With WC, we obtain for the (100) surface of Zr2Rh2Ag (space group P4/mbm) (7.5 Å film) (remark: doubtful) a density of states within about 0.2 eV of the Fermi level of 0.915 states/eV per atom. With HSE, we obtain for ZrCuSi (001) (space group Pnma, #62) (14.4 Å thick layer) a density of states within about 0.2 eV of the Fermi level of 0.413 states/eV per atom. With AM05, we obtain for TaAlN2 (11-20) (space group P3m1, #156) (7.8 Å thick layer) a density of states within about 0.2 eV of the Fermi level of 0.311 states/eV per atom. Calculations on Pd4Cu (110) (space group I4/mmm, #139) (5.8 Å thick layer) with r²SCAN (remark: doubtful) yield a density of states within about 0.2 eV of the Fermi level of 1.637 states/eV per atom. Calculations on a thin (0001)-oriented layer of Ta5Mo2 (thickness ≈ 13 Å, indexed as {111} in the underlying cubic cell, W substituted for the outermost Ta) with GGA-PBEsol yield a density of states within about 0.2 eV of the Fermi level of 0.935 states/eV per atom. With HSE, we obtain for HfW2TiO8 (001) (space group Immm, #71) (6.9 Å thick layer) a density of states within about 0.2 eV of the Fermi level of 0.116 states/eV per atom. With PBEsol+SOC, we obtain for a thin (100)-oriented layer of La3Pd (~7 Å thick) a density of states within about 0.2 eV of the Fermi level of 1.279 states/eV per atom. Calculations on Sc2Au3Ag (space group P4mm, #99) with r²SCAN yield a density of states within about 0.2 eV of the Fermi level of 0.347 states/eV per atom.